DFT results

Task: estimate the optPBE-vdW result for Ti2WMoCo8 [No. 156].
Answer: calculated energy gap 0.00 eV

Task: estimate the AM05 result for Rb2TaNbO6 [Imm2].
Answer: calculated energy gap 2.35 eV

Q: What does HSE give for ordered Al0.75Ga0.25O [No. 5] (ε_biax = +1% in the (001) plane)?
A: The calculated energy gap is 3.33 eV.

Q: What does DFT-LDA give for Ti4AlN3 [P63/mmc] (+1% biaxial strain in the (10-10) plane)?
A: The calculated energy gap is 0.00 eV.
Measurements on unstrained Ti4AlN3 (P63/mmc) find a band gap of 0 eV (a metal, no gap).